r²SCAN, calibrated gives Cs4Fe5Ge4Si3O24 (P-1) (element: Fe) a Fe-57 chemical isomer shift of 0.25 mm/s.